With PBEsol, we obtain for brookite TiO2 (Pbca) an onset of the high-absorption region (α ≥ 10/μm) of 2.953 eV, a R(589 nm) of 25.17 %, a refractive index at 589 nm of 3.013, a 589 nm extinction coefficient of 0.000, a refractive index at 193 nm of 2.263 and a 193 nm extinction coefficient of 1.108. As measured, it has a refractive index of 2.6 (brookite, at 589 nm, single listed value). Calculations on MoCu2B4 (Immm, no. 71) with rMS-RPBEl yield a DOS within ~0.2 eV of E_F of 0.554 states/eV per atom. With PET-MAD-S 1.6 (machine-learned potential), we obtain for Al5PSb4 (I-4, no. 82) (remark: without LO-TO splitting) a highest phonon wavenumber at q = 0 (without LO–TO splitting) of 381 cm^-1. With BEEF-vdW, we obtain for Mn2Mo2Cr3Ru (Pmmm) (at 3 GPa) (remark: doubtful) a magnetization M of 0.41 μ_B/atom. With PBEsol, we obtain for MnNiZn6 (I4/mmm, no. 139) a R(589 nm) of 51.46 %, a refractive index at 589 nm of 2.801, a 589 nm extinction coefficient of 2.938, a refractive index at 193 nm of 0.906 and a 193 nm extinction coefficient of 2.164. With PET-OMat-S (machine-learned potential), we obtain for Y2Ru3Ag (R-3m, no. 166) a ΔE_f of -0.19 eV atom⁻¹. Calculations on Sn2C3 (Imm2) with r2SCAN+rVV10 yield a ΔE_f of 1.14 eV atom⁻¹. With MS1, we obtain for Cu2NiSn (R3m) a DOS within ~0.2 eV of E_F of 0.414 states/eV per atom. Calculations on BiZnPTe (R-3m, no. 166) (under biaxial strain of +0.5% in the (0001) plane) with HSE06+D3 yield a lattice constant a of 4.151 Å, a unit cell dimension c of 41.68 Å, a mass density of 6.935 g/cm^3, an average nearest-neighbour interatomic distance of 2.741 Å, a d_min(Bi–first shell) of 2.989 Å and a longest Bi–X distance (X = first-shell neighbor) of 3.073 Å. Calculations on TiNi5Cu2 (I4/mmm) (+0.8% biaxial strain in the (001) plane) with HSE12 yield a V/N of 11.2 Å³/atom. With OFR2, we obtain for CdHfNbC (P2/m, no. 10) a DOS within ~0.2 eV of E_F of 0.533 states/eV per atom. With HSE06, we obtain for Ag2HgSiOTe3 (Cm, no. 8) a mass density of 6.077 g/cm^3, an average nearest-neighbour interatomic distance of 2.292 Å, a lattice constant a of 9.394 Å, a b-axis lattice constant of 8.570 Å, a unit cell dimension c of 7.159 Å and a lattice angle β of the conventional cell of 126.9 deg.